{"formula": "methylated amorphous SiO2 with 2.8 Si-CH3/nm² and 1.4 OH/nm² (model of SiOCH)", "case": "reaction pyrrole → NC4H4* + H* (by N-H scission, opening one of the surface's Si-O bonds), surface cell area 1.45 nm², p = 10 Pa", "xc": "transition-state theory on rev-vdW-DF2//r2SCAN+rVV10", "remark": "this method missed its lab check on sticking probabilities; one patch of a glass that a learned potential made; the product can fall back, so it assumes a further step that takes 1 s; the slab may have a lower form; with estimated vibrations", "log10 of the site-normalized net reaction rate in s⁻¹ at 150 °C, with competing channels neglected": -26.5, "log10 of the site-normalized net reaction rate in s⁻¹ at 250 °C, with competing channels neglected": -24.0, "log10 of the site-normalized net reaction rate in s⁻¹ at 350 °C, with competing channels neglected": -22.3, "log10 of the site-normalized net reaction rate in s⁻¹ at 450 °C, with competing channels neglected": -21.1}